Simulation summary

3R-MoS2, phosphorus-on-molybdenum substitution
functional: DD-RSH-CAM
r_min(P–S), charge state q = 0: 2.18 Å
phosphorus displacement from the lattice site in the 0 charge state: 0.63 Å
r_min(P–S), charge state q = -1: 2.20 Å
phosphorus displacement from the lattice site in the -1 charge state: 0.60 Å